Calculated properties

HSE06 (partly with r²SCAN force constants) + T-matrix and Boltzmann transport run on 4H-carborundum, nickel replacing carbon, 1×10²⁰ cm⁻³ neutral defects on carbon k sites in 4H (remark: the same calculation in r2SCAN missed its lab check; from a small supercell, whose images affect the defect strongly) finished: average mass-only phonon-defect scattering rate at 2 THz = 0.22 ns⁻¹, average mass-only phonon-defect scattering rate at 3 THz = 1.3 ns⁻¹, average mass-only phonon-defect scattering rate at 4 THz = 5.6 ns⁻¹, average mass-only phonon-defect scattering rate at 6 THz = 76 ns⁻¹, average mass-only phonon-defect scattering rate at 8 THz = 120 ns⁻¹, average mass-only phonon-defect scattering rate at 12 THz = 52 ns⁻¹
ωB97M-V//ωB97X-D3(BJ) run on gaseous MoSCl4, name: tetrachlorosulfidomolybdenum (remark: not checked against measurements) finished: vertical ionization energy = 10.76 eV, VEA = 4.02 eV, electron affinity E(optimized neutral) − E(optimized anion) = 4.29 eV, vertical photodetachment energy of the anion = 4.41 eV
HSE06 ΔSCF on r²SCAN+rVV10 geometries run on hydroxylated w-ZnO(0001) with a bridging OH coverage of 5.6 nm⁻², C atom (in C2H5S; bonded to 3 H and C) of the adsorbed product of the step OH* + EtSH → SEt* + H2O, at a coverage of 0.92/nm² (remark: not checked against measurements; the slab has an unscreened polarization field; the product may have lower forms) finished: C 1s CLS (reference: C bonded to 3 H and C in gas-phase C2H5SH) = -2.05 eV
r²SCAN with spin–orbit coupling + Boltzmann transport run on Al3Pt2 in No. 164 (remark: the same calculation in r2SCAN missed its lab check) finished: phonon-limited electrical resistivity along a at 673 K = 13.7 μΩ cm, ρ_ph along the c axis at 673 K = 28.0 μΩ cm, average electrical resistivity over crystal directions at 673 K, phonon scattering only = 16.5 μΩ cm